First-principles data

CdMg3S4 in No. 215 (biaxial ε∥ = -1.5%, (111) plane) was studied in SevenNet-l3i5 (machine-learned potential), where its energy relative to the unstrained cell equals 3.139 meV/atom and its mean in-plane stress, positive in tension equals -1.429 GPa.
Within GGA-PBEsol, SnSi7 in No. 8 (+1.5% uniaxial strain parallel to [100]) is found to have an energy relative to the unstrained cell of 1.971 meV/atom and a uniaxial stress, positive in tension of 1.964 GPa.